Within DFT-PBE, monoclinic GeSiTi2 [C2/m, no. 12] (remark: without LO-TO splitting) is found to have a highest-frequency Γ mode without LO–TO splitting of 364 cm-1.

Within SevenNet-l3i5 (machine-learned potential), tetragonal N3Sc2Y [I4/mmm, no. 139] (remark: without LO-TO splitting) is found to have a highest-frequency Γ mode without LO–TO splitting of 601 cm-1.

Within PET-OMat-S (machine-learned potential), orthorhombic Ag2CuSn [Pmn21, no. 31] (remark: without LO-TO splitting) is found to have a highest-frequency Γ mode without LO–TO splitting of 160 cm-1.

tetragonal HfO6Sr2Ti [I4/m, no. 87] was studied in DFT-PBE (remark: without LO-TO splitting), where its highest-frequency Γ mode without LO–TO splitting equals 796 cm-1.

tetragonal Al5CoNi4 [P4/m, no. 83] was studied in DFT-PBE (remark: without LO-TO splitting), where its highest-frequency Γ mode without LO–TO splitting equals 352 cm-1.

tetragonal CdPbPt [P4/nmm, no. 129] was studied in DFT-PBE (remark: without LO-TO splitting), where its highest-frequency Γ mode without LO–TO splitting equals 126 cm-1.

tetragonal As2BaMnNb [I-4m2, no. 119] was studied in PET-OMat-S (machine-learned potential) (remark: without LO-TO splitting), where its highest-frequency Γ mode without LO–TO splitting equals 246 cm-1.

orthorhombic CoPtSi2 [Pmn21, no. 31] was studied in MACE-MPA-0 (machine-learned potential) (remark: without LO-TO splitting), where its highest-frequency Γ mode without LO–TO splitting equals 422 cm-1.

monoclinic Au4O3S3 [C2, no. 5] was studied in MACE-MPA-0 (machine-learned potential) (remark: without LO-TO splitting), where its highest-frequency Γ mode without LO–TO splitting equals 416 cm-1.

monoclinic BiSb3Se4Te2 [Pm, no. 6] was studied in PET-MAD-S 1.6+D3(BJ) (machine-learned potential) (remark: without LO-TO splitting), where its highest-frequency Γ mode without LO–TO splitting equals 202 cm-1.

GeSi2C2Sn [Imm2] was studied in PET-OMat-S (machine-learned potential) (remark: without LO-TO splitting), where its highest-frequency Γ mode without LO–TO splitting equals 844 cm-1.

Within SevenNet-l3i5 (machine-learned potential), orthorhombic GePdPtSi [Pmc21, no. 26] (remark: without LO-TO splitting) is found to have a highest-frequency Γ mode without LO–TO splitting of 353 cm-1.

Within DFT (LDA), Sb3GaSe4Te2 [Cm] (remark: without LO-TO splitting) is found to have a highest-frequency Γ mode without LO–TO splitting of 196 cm-1.

Within PET-OMAD-S (machine-learned potential), HfTaC2 [P4/mmm] (remark: without LO-TO splitting) is found to have a highest-frequency Γ mode without LO–TO splitting of 633 cm-1.

In5P3Sb2 [Imm2] was studied in PET-OMAD-S (machine-learned potential) (remark: without LO-TO splitting), where its highest-frequency Γ mode without LO–TO splitting equals 323 cm-1.

Within DFT-PBEsol, rhombohedral CdMgS4Zn2 [R3m, no. 160] (remark: without LO-TO splitting) is found to have a highest-frequency Γ mode without LO–TO splitting of 378 cm-1.

Within MACE-MPA-0+D3(BJ) (machine-learned potential), W2MoS3Se3 [Cm] (remark: without LO-TO splitting) is found to have a highest-frequency Γ mode without LO–TO splitting of 418 cm-1.

CdHgSeTe [P3m1] was studied in DFT (LDA) (remark: without LO-TO splitting), where its highest-frequency Γ mode without LO–TO splitting equals 182 cm-1.

Within DFT-PBEsol, rhombohedral Al3AsGa2Sb4 [R3m, no. 160] (remark: without LO-TO splitting) is found to have a highest-frequency Γ mode without LO–TO splitting of 331 cm-1.

rhombohedral Pb5SeTe4 [R-3m, no. 166] was studied in MACE-MPA-0 (machine-learned potential) (remark: without LO-TO splitting), where its highest-frequency Γ mode without LO–TO splitting equals 151 cm-1.

Within DFT (LDA), NbSiC2 [P63mc] (remark: without LO-TO splitting) is found to have a highest-frequency Γ mode without LO–TO splitting of 724 cm-1.

monoclinic HfO4V [P21/c, no. 14] was studied in PET-OMat-S (machine-learned potential) (remark: without LO-TO splitting), where its highest-frequency Γ mode without LO–TO splitting equals 767 cm-1.

trigonal Ge2SeSnTe2 [P3m1, no. 156] was studied in PET-MAD-S 1.6 (machine-learned potential) (remark: without LO-TO splitting), where its highest-frequency Γ mode without LO–TO splitting equals 184 cm-1.

cubic Au3Cr [Pm-3m, no. 221] was studied in SevenNet-0 (machine-learned potential) (remark: without LO-TO splitting), where its highest-frequency Γ mode without LO–TO splitting equals 104 cm-1.

orthorhombic TaTiW2 [Cmm2, no. 35] was studied in DFT-PBE (remark: without LO-TO splitting), where its highest-frequency Γ mode without LO–TO splitting equals 218 cm-1.

orthorhombic Co2CuPt [Pmmm, no. 47] was studied in PET-OMat-S (machine-learned potential) (remark: without LO-TO splitting), where its highest-frequency Γ mode without LO–TO splitting equals 245 cm-1.

Within Stillinger-Weber (force field), orthorhombic Hg2SeTe2Zn [Imm2, no. 44] (remark: without LO-TO splitting) is found to have a highest-frequency Γ mode without LO–TO splitting of 292 cm-1.

Within MACE-MPA-0 (machine-learned potential), TaNbAsP [P3m1] (remark: without LO-TO splitting) is found to have a highest-frequency Γ mode without LO–TO splitting of 263 cm-1.

trigonal HfN3TiZr [P3m1, no. 156] was studied in DFT-PBEsol (remark: without LO-TO splitting), where its highest-frequency Γ mode without LO–TO splitting equals 559 cm-1.

orthorhombic Fe3Mn [Cmmm, no. 65] was studied in MEAM (force field) (remark: without LO-TO splitting), where its highest-frequency Γ mode without LO–TO splitting equals 272 cm-1.

Within PET-OMAD-S (machine-learned potential), rhombohedral CuSe2Zn [R3m, no. 160] (remark: without LO-TO splitting) is found to have a highest-frequency Γ mode without LO–TO splitting of 215 cm-1.

Within PET-MAD-S 1.6+D3(BJ) (machine-learned potential), rhombohedral AlC2V [R3m, no. 160] (remark: without LO-TO splitting) is found to have a highest-frequency Γ mode without LO–TO splitting of 808 cm-1.